Simulation summary

| Crystal | System | Method | Remark | Result |
|---|---|---|---|---|
| MoOF2/Mo(321) | - | r²SCAN+rVV10//rev-vdW-DF2 | the same calculation in rev-vdW-DF2 missed its lab check; some starts fell apart, so it may be short-lived | binding energy to the surface (negative if bound) -5.78 eV; formation energy w.r.t. Mo(s) + HF(g) + H2O(g) + H2(g) -4.44 eV |
| GaMe3 adsorbed on β-Si3N4(0001) with 6.0 NH2 and 6.0 NH per nm² | molecular adsorption, coverage 0.67 nm⁻² | RPBE-D3//r²SCAN+rVV10 | not checked against measurements | ΔE_ads (negative means binding) -0.97 eV |
| H2S on the fully Si–OH terminated Si(111) surface | molecular adsorption, coverage 0.87 nm⁻² | CCSD(T)-corrected RPA+rSE//r²SCAN+rVV10 | not checked against measurements; an idealized termination | ΔE_ads (negative means binding) -0.38 eV |
| CH4 on Al-terminated RuAl(100) with 5.6 preadsorbed CH3 per nm² | lateral cell area: 1.07 nm² | RPBE//rev-vdW-DF2 | the same calculation in rev-vdW-DF2 missed its lab check on clean surfaces | binding energy to the surface (negative if bound) 0.11 eV; change in adsorbate binding energy from the clean surface (positive = weakened, negative = strengthened) 0.08 eV |
| SiH(CH3)3/Co(0001) | - | rev-vdW-DF2 | this method missed its lab check; some starts fell apart, so it may be short-lived | binding energy to the surface (negative if bound) -0.39 eV; E_f [CH4(g)/SiH4(g)/H2(g) reference] 0.30 eV |
| HF adsorbed on graphite(0001) | molecular adsorption, coverage 0.77 nm⁻² | rev-vdW-DF2//r²SCAN+rVV10 | not checked against measurements | ΔE_ads (negative means binding) -0.13 eV |
| Ni(MeCp)2 adsorbed on hydroxylated α-Al2O3(0001), with 15.3 bridging OH per nm² | molecular adsorption, coverage 0.73 nm⁻² | HSE06-D3//r²SCAN+rVV10 | not checked against measurements | ΔE_ads (negative means binding) -0.90 eV |
| CO on OH/H-terminated Ge(100)-(2×1), one of each per dimer, with the OH groups all on one side of the dimer row | molecular adsorption, coverage 0.78 nm⁻² | ωB97M-V//r²SCAN+rVV10 | not checked against measurements; at best metastable, as a reacted form is lower in r2SCAN+rVV10 | ΔE_ads (negative means binding) -0.20 eV |
| H2 adsorbed on Ru(0001) precovered with 1.3 dmbd per nm² | 1.59 nm² cell, dmbd: 2,3-dimethylbutadiene | RPBE//rev-vdW-DF2 | the same calculation in rev-vdW-DF2 missed its lab check on clean surfaces | binding energy to the surface (negative if bound) -0.21 eV |
| adsorbed PCl3 on a fluorinated monoclinic HfO2 (-111) surface carrying 18.3 F atoms per nm² | molecular adsorption, coverage 0.76 nm⁻² | HSE06-D3//r²SCAN+rVV10 | not checked against measurements; the surface is metastable, as it has a lower form | ΔE_ads (negative means binding) -0.67 eV |
| TiCl4 adsorption on Si0.5Ge0.5(100), each dimer OH-terminated at Si and H-terminated at Ge, in an alternating (zigzag) arrangement along the row | molecular adsorption, coverage 0.82 nm⁻² | RPA+rSE@PBEsol//r²SCAN+rVV10 | not checked against measurements; one random arrangement of the alloy | ΔE_ads (negative means binding) -1.16 eV |
| NH adsorbed on α-quartz SiO2(0001) with 9.7 × 10¹⁴ geminal silanols per cm² | molecular adsorption, coverage 0.70 nm⁻² | r²SCAN+rVV10 | this method missed its lab check; at best metastable, as a reacted form is lower in r2SCAN+rVV10 | ΔE_ads (negative means binding) -0.35 eV |